formula; space group; system; functional; result
TiBeSi; P6₃/mmc, hexagonal; compare: structure; BEEF-vdW against the same structure; BEEF-vdW energy relative to the lower-energy structure reported in its trial 35 meV per atom
Rb₃BaBi₄O₁₂; P4/mmm, tetragonal; -; r2SCAN+rVV10; bulk modulus 121 GPa
Mg₂Zr₃H₁₀; R3̄m, rhombohedral; spin-orbit: if heavy; DFT (r2SCAN); r2SCAN resistivity of a square wire of width 8 nm at 300 K, including any spin-orbit correction 24.1 μΩ-cm
MgGaAsS; R3m, rhombohedral; -; DFT (r2SCAN); net magnetic moment μ 0.00 Bohr magnetons per atom
TiMo₄N₃; I4/mmm, tetragonal; -; DFT (LDA); "D_calc 8.97 g/cm³; formation energy with respect to competing phases 62 meV per atom; DOS at the Fermi level 0.48 per eV per atom"
AlCrZr₁₂N₁₆; P4/mmm, tetragonal; -; DFT-PBEsol; "D_calc 6.48 g/cm³; formation energy with respect to competing phases 27 meV per atom; DOS at the Fermi level 0.16 per eV per atom"
Nb2MoPb5Te2; P4/mmm; -; r2SCAN+rVV10; net magnetic moment μ 0.00 Bohr magnetons per atom
KSrHfWO₆; F4̄3m, cubic; -; a learned potential, harmonic, on a structure that the potential relaxed and DFT didn't; "minimum optical mode frequency at Γ from a machine-learning force field (MLFF, imaginary modes negative) 48 cm^-1; ω_max(Γ) (MLIP, no LO-TO splitting) 881 cm^-1; lowest cell-doubling zone-boundary phonon frequency (MLIP, imaginary modes shown as negative) 68 cm^-1; most negative phonon frequency (MLIP, 0 if no imaginary modes) 0 cm^-1; maximum phonon frequency (machine-learning potential) 881 cm^-1; average phonon frequency from a machine-learning interatomic potential 312 cm^-1"